First-principles data

Q: What does r²SCAN+U give for double perovskite FeMn₂O₆Re?
A: The electron mass (at 5° from a) is 1.8 m_e, the electron mass (along b) is 3.1 m_e and the electron mass (at 5° from the normal to the ab plane) is 3.4 m_e.

Task: estimate the r2SCAN meta-GGA result for CoN₂Sr₂ [I4/mmm, tetragonal].
Answer: electron mass (in the ab plane) 4.1 m_e and electron mass (along c) 34 m_e

Q: What does r²SCAN+rVV10 give for C₉H₉Cl₂N₃O₃S [P1̄, triclinic]?
A: The electron mass (at 19° from the normal to the bc plane) is 5.6 m_e, the electron mass (at 13° from [1−10]) is 8.3 m_e and the electron mass (at 3° from c) is 15 m_e.

Task: estimate the r²SCAN+rVV10 result for GeK₂OS₂ [C2/m, monoclinic].
Answer: electron mass (at 7° from a) 0.37 m_e, electron mass (at 7° from the normal to the ab plane) 0.43 m_e and electron mass (along b) 0.63 m_e

Task: estimate the r2SCAN meta-GGA result for O₆RbSi₂Y [C2/c, monoclinic].
Answer: electron mass (at 9° from the normal to the bc plane) 0.55 m_e, electron mass (along b) 0.56 m_e and electron mass (at 9° from c) 0.58 m_e

Task: estimate the r2SCAN meta-GGA result for ClNdO₃Se [Pnma, orthorhombic].
Answer: electron mass (along b) 1.6 m_e, electron mass (along c) 3.9 m_e and electron mass (along a) 4.2 m_e

Q: What does r2SCAN meta-GGA give for FrPN2 [C2/c]?
A: The electron mass (at 17° from the normal to the ab plane) is 0.33 m_e, the electron mass (at 17° from a) is 0.38 m_e and the electron mass (along b) is 0.40 m_e.

Task: estimate the r²SCAN+rVV10 result for C₂₀H₁₄Cl₂ [P2₁/c, monoclinic].
Answer: electron mass (along b) 2.3 m_e, electron mass (along c) 2.7 m_e and electron mass (normal to the bc plane) 9.9 m_e

Task: estimate the r²SCAN+U result for Ca₃Cr₃O₁₆P₄ [P1̄, triclinic].
Answer: electron mass (at 5° from c) 16 m_e

Task: estimate the r²SCAN+U result for CrCsF₆Mo [C2/c, monoclinic].
Answer: electron mass (along a) 9.1 m_e

Task: estimate the r2SCAN meta-GGA result for In₃S₆Sc [R3, rhombohedral].
Answer: electron mass (in the ab plane) 0.39 m_e and electron mass (along c) 0.78 m_e

Q: What does r2SCAN meta-GGA give for La₂S₅Ti [Pnma, orthorhombic]?
A: The electron mass (along b) is 3.2 m_e, the electron mass (along c) is 5.9 m_e and the electron mass (along a) is 18 m_e.

Q: What does r²SCAN+rVV10 give for C₁₀H₁₀Cd₂N₄O₁₀ [P2₁/c, monoclinic]?
A: The electron mass (along b) is 9.0 m_e.

Q: What does r2SCAN meta-GGA give for GaO₄SiTl [P31c, trigonal]?
A: The electron mass (in the ab plane) is 0.82 m_e and the electron mass (along c) is 0.79 m_e.

Q: What does r²SCAN+U give for O₇P₂V [P2₁, monoclinic]?
A: The electron mass (at 4° from a) is 1.7 m_e, the electron mass (along b) is 23 m_e and the electron mass (at 4° from the normal to the ab plane) is 34 m_e.

Task: estimate the r²SCAN+rVV10 result for Br₈K₃Tl₅ [R3̄m, rhombohedral].
Answer: electron mass (in the ab plane) 0.50 m_e and electron mass (along c) 0.54 m_e